Simulation summary

At the HSE06 level, Ba₂Ag₂PAs (P6̄m2) shows a calculated min. direct gap of 0.999 eV.